Formula; Space group; Method; Volumetric mass density [g/cm³]; Energy above the convex hull of competing phases [meV/atom]; Cohesive energy [eV atom⁻¹]; Density of states at the Fermi level [per eV per atom]
Ti2SbTe2; P63/mmc; r2SCAN+rVV10; 6.22; 27; 4.25; 0.61
Ag3LiO4; P2/m; r²SCAN; 6.36; 15; 3.21; 0.33